First-principles data

Compound, System, Method, Remark, Zero-point energy correction to the reaction energy (relative to the free gas and the empty glass) [eV]
vitreous Al3O3N, "reaction Al-N + H2O → Al-OH + H-N of one molecule with one Al-N bond, at one 1.88 Å bond picked for a low product, with the attacked Al bonded to 4 O and 1 N, and the leaving N to 4 Al at angles of 89°, 109° and 110° to the bond", r2SCAN+rVV10, a learned potential made the glass; other bonds change too; the molecule splits at another bond first; the attacked bond doesn't fully break, 0.12